Cl6 Pb2 Pd1(001) slab [P2$_1$/c, no. 14], 4.0 Å thick by PBEsol -> VBM depth below vacuum 6.69 eV
zirconium tungstate [P-3m1, no. 164], free-standing 2D crystal, 1-layer by r²SCAN+D3(BJ) -> VBM depth below vacuum 9.33 eV
antiferroelectric potassium cyanide(001) slab, 5.3 Å thick by LDA -> VBM depth below vacuum 6.23 eV
Br4 I2 K2 Te1(001) slab [C2/m, no. 12], 19.3 Å thick by PBEsol -> VBM depth below vacuum 5.87 eV